Calculated properties

formula & method & remark & result \\
\hline
TaN(101̄0) [P6̄m2] contact to ZnFe₂O₄(100) [Fd3̄m] & r²SCAN+rVV10 with HSE06 band edges & this method failed a lab check: a barrier's change between two metals on one substrate & n-SBH 0.924 eV; p-SBH 1.96 eV \\
Pb(111) on MgO(110) (rock salt type) & r²SCAN+rVV10 with HSE06 band edges & - & n-SBH 2.99 eV \\
WGe2 on Ge(111) & r²SCAN with HSE06 band edges & - & n-SBH 0.643 eV; p-SBH 0.00943 eV \\
Pb(100) [Fm3̄m] contact to Ag₂BaGeS₄(001) [I4̄2m] & r²SCAN+rVV10 with HSE06 band edges & this method failed a lab check: a barrier's change between two metals on one substrate & n-SBH 0.361 eV; p-SBH 1.27 eV \\
monolayer MoSe2 on ZrSiTe & r²SCAN+rVV10 with HSE06 band edges & this method failed a lab check: a barrier's change between two contacts, against spectra & n-SBH 1.13 eV; p-SBH 0.670 eV \\
Au(111) on LiNbO3(11−20) (lithium niobate structure) & r²SCAN+rVV10 with HSE06 band edges & - & n-SBH 1.40 eV \\
Ge(111) contacted by Ba & r²SCAN with HSE06 band edges & - & n-SBH 0.739 eV; p-SBH -0.0868 eV \\
Ta₂Ni(110) [I4/mcm] contact to ZnSnF₆(011̄2) [R3̄] & r²SCAN+rVV10 with HSE06 band edges & this method failed a lab check: a barrier's change between two metals on one substrate & n-SBH 0.455 eV; p-SBH 5.87 eV \\
Al(100) [Fm3̄m] contact to CdP₂(100) [Pna2₁] & r²SCAN+rVV10 with HSE06 band edges & this method failed a lab check: a barrier's change between two metals on one substrate & n-SBH 1.02 eV; p-SBH 1.09 eV \\
NdZn(110) [Pm3̄m] contact to MgNb₂O₆(010) [Pbcn] & r²SCAN+rVV10 with HSE06 band edges & this method failed a lab check: a barrier's change between two metals on one substrate; 4f levels left out & n-SBH 0.488 eV; p-SBH 4.69 eV \\
SnSe₂ monolayer/Au(110) interface & r²SCAN+rVV10 with HSE06 band edges & this method failed a lab check: a barrier's change between two contacts, against spectra & n-SBH 0.0405 eV; p-SBH 1.39 eV \\
Ga₂AsP(001) contacted by Tb & r²SCAN with HSE06 band edges & this method failed a lab check: a barrier's change between two contacts on one III–V crystal; this method failed a lab check: a barrier's change between two nitrides or other such compounds on Si or Ge; 4f levels left out & n-SBH 0.564 eV; p-SBH 1.24 eV \\